compound, symmetry, system, functional, strain energy [meV per atom], average in-plane stress (tensile positive) [GPa]
orthorhombic MgO2Zn, No. 31, +1.6% equibiaxial strain in (001), MACE-MPA-0 (machine-learned potential), 2.705, 2.099